Computed values

formula  space group  system  method  result
CdNi4Lu  F-43m  neutral Lu vacancy, 24-atom supercell  DFT (PBEsol)  mean density of states in a window of roughly ±0.4 eV centred on E_F 1.088 states/eV per atom
Ag2Mg6Ba  P4/mmm  -  r2SCAN meta-GGA  a 4.656 angstrom; c-axis length 10.33 angstrom